Computed values

Q: What does r²SCAN give for Sn5S2Se2Te [R3m] (remark: without LO-TO splitting)?
A: The highest optical phonon frequency at Γ is 219 cm-1.

Task: estimate the HSE06+D3(BJ) result for Sn3TeSe5 [R3].
Answer: computed direct gap E_g,dir 1.160 eV

Task: estimate the DD-RSH-CAM result for Zn4S2SeTe [Pm] (+1.6% uniaxial strain along [100], other dimensions held).
Answer: computed band gap 2.29 eV

Task: estimate the LDA result for LaScAu2Ga2 [C2/m].
Answer: density of states within about 0.4 eV of the Fermi energy 0.610 states/eV per atom

Q: What does PET-MAD-S 1.6 (machine-learned potential) give for GaAlPSb [R3m]?
A: The formation energy is -0.38 eV atom⁻¹.

Task: estimate the rMS-RPBEl result for MoRuNiAl [F-43m].
Answer: formation energy -0.23 eV atom⁻¹

Task: estimate the r²SCAN result for V2GaC [P63/mmc] (+1.2% uniaxial strain along [11-20]).
Answer: density of states within about 0.2 eV of the Fermi energy 0.564 states/eV per atom, total energy per atom referenced to zero strain 1.526 meV/atom and longitudinal stress in uniaxial tension (+) or compression (−) 3.468 GPa

Q: What does HSE06 give for MgHg4STe4 [Imm2] (-1% uniaxial strain along [001])?
A: The computed direct gap E_g,dir is 0.331 eV, the total energy per atom referenced to zero strain is 0.248 meV/atom and the longitudinal stress in uniaxial tension (+) or compression (−) is -0.241 GPa.